Simulation summary

When the unimolecular decomposition of BOCl(g) to BO(g) and Cl(g) is calculated with r2SCAN-D4//ωB97X-D3(BJ) (remark: not checked against measurements), the bond cleavage energy at 0 K is 5.07 eV.

We ran r2SCAN+rVV10 on r2SCAN geometries on interstitial Sc in a-SiCN:H with 39 at.% H (averaged over the lowest-energy site in each cell) (remark: not checked against measurements; the glass is a bond-switching model) and found that its transition level (3+/+) above Ev is 0.07 eV and its donor level (+/0) above Ev is 2.62 eV.

We ran r2SCAN+rVV10 on monoclinic (P21/c) Hf0.5Zr0.5O2 with Ga on 12.5% of the cation sites and compensating vacancies on 3.12% of the O sites (clamped to the polar phase's (001) plane at 0% biaxial strain, in its own lowest orientation, one quasi-random Hf14Zr14Ga4O62 cell) and found that its density (ρ) is 7.659 g cm⁻³ and its effective polar phonon frequency is 342 cm⁻¹.

We ran HSE06 on a S substitutional on O (S_O) in InGaZnO4 (IGZO) in P2/m, #10 (with an ordered cation distribution, O site with local environment 1 Ga + 3 In, mean neighbour distance 2.15 Å, net spin moment 1 μB when the charge is +5 and 0 μB when it is +4, in a metastable geometry when it is +4) (remark: it has rearranged away from the named sites; one charge is never the lowest (negative U); an unsure charge correction) and found that its transition level (5+/4+) above Ev is 0.27 eV and its transition level (5+/4+) below Ec is 2.75 eV.

When the gas-phase abstraction Ni(acac)2 + CH3 → Ni(CH3C(O)CHC(CH2)O)(acac) + CH4 (acac: acetylacetonate) is calculated with transition-state theory with Eckart tunneling on r2SCAN-D4//ωB97X-D3(BJ) (remark: not checked against measurements; a ground state's spin is unsure), the common logarithm of the high-pressure limiting rate coefficient in cm³ molecule⁻¹ s⁻¹ at 100 °C is -16.0, the common logarithm of the high-pressure limiting rate coefficient in cm³ molecule⁻¹ s⁻¹ at 200 °C is -15.6, the common logarithm of the high-pressure limiting rate coefficient in cm³ molecule⁻¹ s⁻¹ at 300 °C is -15.2 and the common logarithm of the high-pressure limiting rate coefficient in cm³ molecule⁻¹ s⁻¹ at 400 °C is -14.9.

When an ordered monolayer of the phosphonic acid C10H6F17O3P (R-PO(OH)2 → RPO3H* + ½ H2, R = 1H,1H,2H,2H-perfluorodecyl) on bare Au(111) surface (2.75 molecules per square nanometre, with 1 in the computational cell) is calculated with optB88-vdW on rev-vdW-DF2 geometries (remark: not checked against measurements; noisy by about 0.05 eV; without the herringbone reconstruction), the substrate work function before coating is 5.49 eV.

We ran r2SCAN on Ta (tantalum) in Im-3m, #229 ([-1-11] shear on (112) at fixed hydrostatic p = 8 GPa, other σij relaxed, σ and ε taken with respect to the unsheared state at p) (remark: past the first instability in r2SCAN) and found that its τ_true at shear strain γ = 17.5% is 7.00 GPa, its τ_true at shear strain γ = 19.5% is 7.06 GPa, its τ_true at shear strain γ = 21% is 7.04 GPa, its τ_true at shear strain γ = 22.8% is 6.86 GPa and its τ_true at shear strain γ = 24.5% is 6.33 GPa.

We ran r2SCAN with half a core hole on an O atom (neighbours Ga at 1.87 Å (which has 4 O), Ga at 1.98 Å (5 O), Zn at 2.05 Å (5 O)) in amorphous phase of In-Ga-Zn-O with 2:1:2 cation stoichiometry (quenched sample no. 2, free of defects, convolved with a 1 eV broadening function, energies calibrated on the observed peak of ZnO) (remark: such values missed their lab check; a learned potential made the glass) and found that its O K-edge absorption onset at a cross section of 0.25 Mb is 532.25 eV, its spectral centroid Ec of the oxygen K-edge absorption in the range 528 to 548 eV is 538.75 eV, its photon energy of the 1st of 2 absorption maxima at the oxygen K edge is 534.8 eV and its O K-edge absorption peak energy (2nd of 2 peaks) is 542.2 eV.

When the gas-phase reaction TaCpCl4 → TaCl4 + Cp is calculated with a collision-limit estimate on r2SCAN-D4//PBE0-D3(BJ) (remark: not checked against measurements), the upper-limit estimate of log10(k∞ / s⁻¹) at T = 200 °C is -6.8, the upper-limit estimate of log10(k∞ / s⁻¹) at T = 300 °C is -1.9 and the upper-limit estimate of log10(k∞ / s⁻¹) at T = 400 °C is 1.5.

We ran PBEsol with a finer k-mesh on r2SCAN+rVV10 geometries on a shorted capacitor of wurtzite Al0.67Sc0.33N (0001) on Pt(111) and under Al(111) (8 cation planes thick, ordered alloy with zigzag chains of the rarer cation, fcc Pt and fcc Al strained to fit the film, abrupt single-domain model, polarized toward the top interface) (remark: the same calculation in HSE06 missed its lab check) and found that its conduction-band offset from the electrode Fermi level (P away from the interface) is 1.42 eV, its electron injection barrier at the electrode to which the polarization points is 0.75 eV, its Schottky barrier for holes ΦBp (P away from the contact) is 1.20 eV and its Schottky barrier for holes ΦBp (P toward the contact) is 1.87 eV.

When an O atom (bonded to 3 In and 2 Zn; to 2 In and 2 Zn without the defect; 2.93 Å from the defect) at an O vacancy (charge 0; the missing O was bonded to 1 In and 3 Zn; nearest metals Zn at 1.4 Å, Zn at 1.8 Å, In at 2.0 Å, Zn at 2.5 Å and Zn at 3.1 Å) in amorphous In-Zn oxide (In:Zn = 1:3) is calculated with LAK on r2SCAN geometries (remark: such values missed their lab check; a learned potential made the glass; the structure isn't a minimum in HSE06), the ¹⁷O quadrupole coupling constant (C_Q) is 1.95 MHz.

When a Zn atom (neighbours O at 1.85, 1.90 and 1.91 Å; nearest metal Zn at 2.97 Å; 2.32 Å from the defect) at an O vacancy (charge +2; the missing O was bonded to 1 In, 2 Ga and 1 Zn; nearest metals Zn at 2.3 Å, In at 2.6 Å, Ga at 2.8 Å, Ga at 2.9 Å and Ga at 3.1 Å) in amorphous phase of In-Ga-Zn-O with 1:3:6 cation stoichiometry is calculated with r2SCAN (remark: such values missed their lab check; a learned potential made the glass), the ⁶⁷Zn C_Q is 57.7 MHz and the quadrupolar asymmetry parameter ηQ is 0.14.

When a freestanding (101)-oriented ZrO2 thin film 8 cation layers thick, cut from the ferroelectric orthorhombic Pca2_1 phase (polar direction c, strained -3% along both in-plane directions, compensating ions added per 35 Å² cell: 1 OH⁻ on the positive side, 1 H⁺ on the negative side) is calculated with r2SCAN+rVV10 (remark: not checked against measurements), the mean metal–ligand bond distance ⟨d⟩ in metal layer 1 numbered from the positive polar face is 2.068 Å, the mean metal–ligand bond distance ⟨d⟩ in metal layer 2 numbered from the positive polar face is 2.154 Å, the mean metal–ligand bond distance ⟨d⟩ in metal layer 3 numbered from the positive polar face is 2.138 Å, the mean metal–ligand bond distance ⟨d⟩ in metal layer 4 numbered from the positive polar face is 2.127 Å, the mean metal–ligand bond distance ⟨d⟩ in metal layer 5 numbered from the positive polar face is 2.126 Å and the mean metal–ligand bond distance ⟨d⟩ in metal layer 6 numbered from the positive polar face is 2.126 Å.

We ran scalar-relativistic MP2 on a single gas-phase pair of neutral He and Xe atoms (lowest state found, E(AB) − E(A) − E(B)) (remark: the same calculation in r2SCAN missed its lab check on noble gases' repulsion below 80 eV) and found that its interaction energy at a separation of 1 Å is 33.11 eV, its interaction energy at a separation of 1.1 Å is 24.15 eV, its interaction energy at a separation of 1.2 Å is 17.99 eV, its interaction energy at a separation of 1.3 Å is 13.51 eV, its interaction energy at a separation of 1.4 Å is 10.14 eV and its interaction energy at a separation of 1.5 Å is 7.587 eV.

When P-doped Cu Σ5 (210)[001] symmetric tilt grain boundary (fcc) (A = 0.86 nm² per solute) is calculated with r2SCAN (remark: not checked against measurements), the ΔE_seg,FS from substitutional bulk Cu, solute in as-cleaved position, negative if bound is -1.53 eV.

When Ta at an interstitial site (Ta_i) in cubic boron phosphide is calculated with HSE06 (remark: a lower state may be missing; this method missed its lab check), the q_min (lowest stable charge state) is -1 e.

We ran ωB97M-V//ωB97X-D3(BJ) on gaseous CH2Ph⁺ (cation of: benzyl radical) and found that its spin multiplicity of the ground state is 1.

We ran optB88-vdW//rev-vdW-DF2 on cyclo[C(CH2CH3)CH2CH2CH2CH2]* → cyclo[C(CH2CH3)CH2CH2CH2CH]* + H* on the Al-terminated (100) surface of RuAl (remark: the same calculation in rev-vdW-DF2 missed its lab check) and found that its energy barrier for the surface reaction from the adsorbed initial state is 1.08 eV.

We ran ωB97M-V//ωB97X-D3(BJ) on the gas-phase oxidative addition of CH4 to RhCl(CO)2 to form RhH(CH3)Cl(CO)2 (remark: this method missed its lab check on transition metals' reaction enthalpies) and found that its molar reaction enthalpy ΔrH at T = 298 K is 47.7 kJ mol⁻¹, its Gibbs free energy of reaction at 100 °C and 1 bar is 97.2 kJ mol⁻¹, its Gibbs free energy of reaction at 200 °C and 1 bar is 110.4 kJ mol⁻¹, its Gibbs free energy of reaction at 300 °C and 1 bar is 123.3 kJ mol⁻¹ and its Gibbs free energy of reaction at 400 °C and 1 bar is 135.9 kJ mol⁻¹.

When gaseous SiH2(NCMe) (name: (acetonitrile)dihydridosilicon) is calculated with binary-encounter-Bethe (BEB) theory on Hartree-Fock orbitals with an ωB97M-V threshold (remark: not checked against measurements), the σ_max (total electron-impact ionization) is 11.0 Å² and the peak position of the electron-impact ionization cross section is 62 eV.

We ran HSE06 on an O vacancy near the interface of HfO2 on Si(001) (4.2 Å into the amorphous HfO2 from interface 2, the lower (001) face of Si against HfO2, at a site bonded to 3 Hf) (remark: one site in one model; this method missed its lab check) and found that its A_iso(177Hf) of the atom with the highest spin population, q = +1 is 190.2 MHz.

When electron ionization of gaseous PtF with loss of a neutral fluorine atom to leave Pt⁺ + 2e⁻ is calculated with PBE0-D3(BJ)//ωB97X-D3(BJ) (remark: not checked against measurements; includes a large, rough spin-orbit shift), the 0 K thermochemical threshold energy is 12.42 eV.

We ran PBE0-D3(BJ)//ωB97X-D3(BJ) on the gas-phase dissociative electron attachment e⁻ + Hf(OEt)3 → Hf(OEt)2⁻ + OEt (remark: not checked against measurements; a structure keeps a stray imaginary mode) and found that its 0 K thermochemical threshold energy is 4.60 eV.

When the aqueous cleavage of the Si-O bond of Si(OH)2-O in the ring Si(OH)2O(Si(OH)2O)2 (a cluster model of strained SiO2) by water (model with 3 extra explicit waters, reacting associatively in pure water) is calculated with ωB97M-V/C-PCM//B3LYP-D4 (remark: this method missed its lab check), the ΔGRC relative to isolated reactants (T = 25 °C) is -5.0 kJ mol⁻¹, the G_rel of the intermediate (adduct, 25 °C, separated reactants as reference) is 83.6 kJ mol⁻¹, the ΔG‡ of the second TS (Si–O scission with H transfer, 25 °C) measured from the separated reactants is 88.5 kJ mol⁻¹ and the ΔG of the product complex vs. separated reactants (25 °C) is 8.3 kJ mol⁻¹.